Computed values

We ran r2SCAN+rVV10 on AlSiTe3 (P-31m) and found that its total magnetic moment per atom is 0.00 μ_B/atom. When CuHg2AlSe4 (I-4) is calculated with the study of doping limits (r2SCAN, against HSE06's band edges), the p-type doping limit above the VBM is 0.25 eV and the depth of the n-type pinning level below the bottom of the conduction band is -0.15 eV.